DFT results

Cu3Sb4V2 in P6_3/mmc, #194
functional: r2SCAN
D(E) averaged from about 0.4 eV below to about 0.4 eV above EF: 0.429 states/eV per atom

SbAsSe2Te, sheet
functional: PET-OMat-S+D3(BJ) (machine-learned potential)
frequency of the lowest Γ-point optical mode (negative values denote imaginary frequencies): 51.54 cm⁻¹

CdSe5 in Pmn21
functional: PBE+D3(BJ)
atomic volume: 31.9 Å³ per atom

germanium carbide in Cm, #8, in the unit cell of SiC
functional: r2SCAN
remark: doubtful
D(E) averaged from about 0.2 eV below to about 0.2 eV above EF: 0.151 states/eV per atom